r2SCAN with a full core hole gives an O atom (neighbours Ga at 1.79 Å (which has 4 O), In at 2.00 Å (4 O); 2.5 Å from the defect) at an O vacancy (charge +2; the missing O was bonded to 4 Ga; nearest metals Ga at 2.2 Å, Ga at 2.3 Å, Ga at 3.1 Å, Ga at 3.1 Å and Ga at 3.1 Å) in amorphous In-Ga-O with In:Ga = 1:5 (remark: such values missed their lab check; a learned potential made the glass; includes a lasting rearrangement of the glass) a ΔE$_{onset}$ (O K-edge XAS, relative to the same atom without the defect) of -2.02 eV and a ΔE$_{centroid}$ (O K-edge XAS, relative to the same atom without the defect) of -0.29 eV.